Simulation summary

Sb2S3 (R-3m) by rev-vdW-DF2 => ΔE_f -0.27 eV per atom [expt.: Sb2S3 (orange): formation enthalpy -147.3 kJ/mol]